Simulation summary

Zn3IrLa3 in C2/m by DFT-r2SCAN -> ε_2^inter(3 eV) 11, ε_2^inter(5 eV) 5.7
Sc2Ru3Ir in P63/mmc by DFT-r2SCAN -> ε_2^inter(0.5 eV) 51, ε_2^inter(0.75 eV) 42, ε_2^inter(1 eV) 51, ε_2^inter(1.25 eV) 48, ε_2^inter(1.5 eV) 48, ε_2^inter(2 eV) 37
Hg3Zr in Pm-3m by DFT-r2SCAN -> ε_2^inter(0.5 eV) 21, ε_2^inter(0.75 eV) 23, ε_2^inter(1 eV) 24, ε_2^inter(1.25 eV) 26, ε_2^inter(1.5 eV) 23, ε_2^inter(2 eV) 24
Zr4GeC3 in P63/mmc by DFT-r2SCAN -> ε_2^inter(0.5 eV) 21, ε_2^inter(0.75 eV) 23, ε_2^inter(1 eV) 24, ε_2^inter(1.25 eV) 24, ε_2^inter(1.5 eV) 23, ε_2^inter(2 eV) 18
TlBa5I4 in I4/m by r2SCAN+rVV10 -> ε_2^inter(3 eV) 2.6, ε_2^inter(5 eV) 1.5
TlAu3Rb2 in Pmma by DFT-r2SCAN -> ε_2^inter(0.5 eV) 17, ε_2^inter(0.75 eV) 22, ε_2^inter(1 eV) 19, ε_2^inter(1.25 eV) 19, ε_2^inter(1.5 eV) 22, ε_2^inter(2 eV) 19
dhcp cobalt metal by DFT-r2SCAN -> ε_2^inter(0.5 eV) 44, ε_2^inter(0.75 eV) 52, ε_2^inter(1 eV) 29, ε_2^inter(1.25 eV) 32, ε_2^inter(1.5 eV) 31, ε_2^inter(2 eV) 29
Hf2Ni2Ag in P4/mbm by DFT-r2SCAN -> ε_2^inter(0.5 eV) 76, ε_2^inter(0.75 eV) 53, ε_2^inter(1 eV) 26, ε_2^inter(1.25 eV) 21, ε_2^inter(1.5 eV) 17, ε_2^inter(2 eV) 20